Computed values

compound & symmetry & case & theory & remark & result \\
\hline
titanium & P6_3/mmc, hexagonal & tungsten diffusion by exchange with a vacancy, on Ti's site, paired with a vacancy of Ti & RPBE on r²SCAN geometries & not checked against measurements; a lower path may be missing & barrier to migration parallel to the (001) plane 0.60 eV; upper bound on the migration barrier for three-dimensional diffusion 0.63 eV; energy of the highest solute–vacancy exchange transition state above the lowest-energy solute–vacancy pair 0.60 eV \\
Si(100)-(2×1) slab fully H-capped at the dimers, one H per dimer atom & - & etch step F2(g) → F (on a further Si) + F (on the site's own Si and its neighbour Si), with the surface's Si-Si parted (the first reaction of F2 near the Si-H end group's bond of (*Si)2(*SiH)SiH), 1.18 nm² cell & r²SCAN+rVV10 & this method missed its lab check on barriers; another bond may react more easily; no saddle was found & activation energy from the initial state 0.00 eV \\
gaseous MoO2 & - & 10 Pa in 100 Pa of N2 & unimolecular rate theory on ωB97M(2)//PBE0-D3(BJ) & the same calculation in ωB97M-V missed its lab check on main-group rates & log10 of an upper bound on the summed rates of all one-step unimolecular decomposition channels in s⁻¹ at 100 °C -79.5; log10 of an upper bound on the summed rates of all one-step unimolecular decomposition channels in s⁻¹ at 200 °C -60.6; log10 of an upper bound on the summed rates of all one-step unimolecular decomposition channels in s⁻¹ at 300 °C -48.4; log10 of an upper bound on the summed rates of all one-step unimolecular decomposition channels in s⁻¹ at 400 °C -39.8 \\
defect complex V_O + 2 H near the heterointerface of an amorphous HfO2 film on amorphous InGa3Zn2O8 & - & 0.2 Å into the amorphous HfO2 from interface 1 & r2SCAN & one site in one model; one charge is only metastable; the same calculation in HSE06 missed its lab check & thermodynamic transition level ε(+2/0) relative to the valence band maximum of amorphous InGa3Zn2O8 2.89 eV \\
α-cristobalite SiO2(101) with 4.9 single silanols per nm² & - & N atom (in C6H20HfN3O3Sn; bonded to 2 C and Sn; one of 2 alike) of the adsorbed product of the step Hf-O-H* + Sn(NMe2)4 → Hf-O-Sn(NMe2)3* + HNMe2 (earlier: HfCl4 binds at O-H and loses Cl as HCl, then H2O replaces the grafted group's Cl with OH, releasing HCl (three times)), coverage 0.61 per nm² & HSE06 ΔSCF on r²SCAN+rVV10 geometries & not checked against measurements; the product may have lower forms & N 1s core-electron binding energy shift (ΔCEBE) relative to N attached to 2 C and one Sn in gaseous Sn(N(CH3)2)4 0.72 eV \\
CH2 adsorbed on Ir(111) precovered with 7.8 CH3 per nm² & - & 1.03 nm² cell & rev-vdW-DF2 & this method missed its lab check on clean surfaces; the layer rearranges into a higher form than its reference, and a lower one may exist; an adsorbed state may be short-lived & formation energy ΔEf with respect to gaseous CH4 and H2 1.57 eV; ΔΔE_ads vs. clean surface (positive = weaker binding) 0.91 eV \\
SrAl2H2 & P-3m1, trigonal & r2SCAN structure & r²SCAN + Boltzmann transport with a constant mean free path & not checked against measurements & transverse orbital magnetoresistance ratio averaged over three axes for field times mean free path of 100 T nm 2.4 %; transverse orbital magnetoresistance ratio averaged over three axes for field times mean free path of 1000 T nm 150 %; ordinary (orbital) longitudinal magnetoresistance averaged over three axes at a field–mean-free-path product of 100 T nm 0.75 %; ordinary (orbital) longitudinal magnetoresistance averaged over three axes at a field–mean-free-path product of 1000 T nm 24 % \\
amorphous InGaZnO4 surface with OH at an areal density of 6.9 nm⁻² & - & Cl atom (in Cl5Si2; bonded to Si; one of 5 alike) of the adsorbed product of the step O-H* + Si2Cl6 → O-Si(SiCl3)Cl2* + HCl (SiCl3 = trichlorosilyl), coverage 0.86 per nm² & r²SCAN ΔSCF on r²SCAN+rVV10 geometries & its lab check passed, but had no case like this; one small patch, and a learned potential made the glass; the surface is metastable, as it has a lower form; the product may have lower forms & Cl 2p3/2 core ionization energy (relative to the vacuum level of the surface with no adsorbate, calibrated using one experimental peak) 205.11 eV \\
a free-standing (100) film of 6 cation layers cut from monoclinic (P21/c) Hf0.5Zr0.5O2 & - & Hf and Zr in alternate planes, with 1 × (O added as a peroxide) on each face per 27 Å² cell & r²SCAN+rVV10 & not checked against measurements & mean bond length of peroxide O bound to 2 cations (at the face with the higher vacuum level) 2.16 Å; mean Bader charge of peroxide O bound to 2 cations (at the face with the higher vacuum level) -0.69 e \\
Σ75 (7-51)[11-2] symmetric tilt grain boundary in rock-salt TiC & - & - & PBEsol & not checked against measurements & grain boundary energy per unit area 2.369 J/m^2 \\
H-covered Si(001)-2×1, with one C atom as the first atom's partner in its dimer & - & reaction H* + H* → H2(g) (recombinative desorption) at neighbouring atoms of two dimers in one row (Si-H and Si-H), 2.36 nm² cell & RPBE//r²SCAN+rVV10 & r2SCAN+rVV10 missed its lab check on barriers & activation energy barrier (Ea) 2.18 eV; activation energy of the reverse reaction starting from the adsorbed products 0.01 eV; effective energy barrier including the desorption step (largest climb from any state to any later state) 2.18 eV \\
SiH3SiHSiH3 adsorbed on Si-terminated tetragonal MoSi2(112) & - & - & rev-vdW-DF2 & - & q_Bader(ads) 0.00 e; ΔΦ_ads at an area of 1.24 nm² per adsorbate 0.00 eV; highest adsorbate normal-mode frequency (harmonic approximation) 2147 cm^-1 \\